Calculated properties

Q: What does r²SCAN give for a (101̄0)-oriented Ta₂NbCo₉ surface (space group P3̄m1, No. 164)?
A: The specific surface energy is 2.8 J/m².

Task: estimate the r²SCAN result for a (0 1 0)-oriented TaNiB surface (space group Cmcm, No. 63) (NSP calculation).
Answer: specific surface energy 3.0 J/m²

Task: estimate the r²SCAN+U result for a (101̄1)-oriented CuRu₃O₁₂ surface (space group R3c, No. 161).
Answer: specific surface energy 0.1 J/m²

Q: What does r²SCAN+rVV10 give for a (1 1 2)-oriented Ag₃SbS₄ surface (space group I4̄2m, No. 121)?
A: The specific surface energy is 0.5 J/m².

Task: estimate the r²SCAN result for a (1 0 0)-oriented Hf₈N₅ surface (space group P4̄m2, No. 115).
Answer: specific surface energy 1.8 J/m²

Q: What does r²SCAN+U give for a (112̄0)-oriented CaFeSn(PO₄)₃ surface (space group R3c, No. 161)?
A: The specific surface energy is 1.4 J/m².

Q: What does r²SCAN give for a (1 1 0)-oriented SrLa₅Ni₂N₆ surface (space group P4/nmm, No. 129)?
A: The specific surface energy is 0.8 J/m².

Q: What does GGA-PBEsol give for a (0001)-oriented Mg₁₃Rh(CN₂)₁₄ surface (space group P3̄m1, No. 164)?
A: The specific surface energy is 2.0 J/m².

Task: estimate the r²SCAN+rVV10 result for the (102) surface of AgCu2SbS4 (space group I-42m).
Answer: specific surface energy 0.5 J/m²

Task: estimate the r²SCAN result for a (2 1 0)-oriented alpha-Rh₂As surface.
Answer: specific surface energy 1.8 J/m²

Task: estimate the r²SCAN result for a (1 0 3)-oriented tetragonal MoSi₂ surface.
Answer: specific surface energy 2.4 J/m²

Task: estimate the r²SCAN+rVV10 result for a (3 2 1)-oriented TlSe-type InTe surface.
Answer: specific surface energy 0.3 J/m²

Q: What does r²SCAN give for a (0001)-oriented BiGaO₃ surface (space group R3c, No. 161)?
A: The specific surface energy is 1.0 J/m².

Task: estimate the r²SCAN result for a (1 1 0)-oriented Ba₄Mn₂TaSbO₁₁F surface (space group I4mm, No. 107).
Answer: specific surface energy 1.1 J/m²

Q: What does r²SCAN give for a (0 1 1)-oriented Ba₂Sb₂Te₅ surface (space group P2₁2₁2₁, No. 19) (remark: perhaps lowered by a distortion)?
A: The specific surface energy is 0.3 J/m².

Q: What does r²SCAN give for a (1 1 0)-oriented Ti₂MnIn surface (space group Fm3̄m, No. 225)?
A: The specific surface energy is 1.2 J/m².

Task: estimate the GGA-PBEsol result for a (3 3 1)-oriented Ca₄MgCo surface (space group F4̄3m, No. 216) (NSP calculation).
Answer: specific surface energy 0.7 J/m²

Task: estimate the r²SCAN+rVV10 result for a (1 1 0)-oriented SrTe surface (space group I4̄3m, No. 217) (remark: perhaps lowered by a distortion).
Answer: specific surface energy 0.5 J/m²

Q: What does r²SCAN give for the (110) surface of LiBe4H3(BH4)6 (space group P42) (remark: perhaps lowered by a distortion)?
A: The specific surface energy is 0.0 J/m².

Task: estimate the r²SCAN result for a (0 1 0)-oriented K₂TlBi₂F₁₀ surface (space group Pmmm, No. 47) (remark: may be polar).
Answer: specific surface energy 0.7 J/m²

Task: estimate the r²SCAN result for a (1 1 3̄)-oriented Cd₆BeNiCr₁₆S₃₂ surface (space group Cm, No. 8) (remark: may be polar).
Answer: specific surface energy 0.9 J/m²

Task: estimate the r²SCAN result for a (5 1 1)-oriented IrCuZn₃ surface (space group Cmmm, No. 65).
Answer: specific surface energy 1.2 J/m²

Q: What does r²SCAN give for a (1 2 0)-oriented WFe₂CoP₂ surface (space group Pmn2₁, No. 31)?
A: The specific surface energy is 1.7 J/m².

Q: What does r²SCAN give for a (1 1 0)-oriented Mg₃NbFeCo surface (space group F4̄3m, No. 216)?
A: The specific surface energy is 1.4 J/m².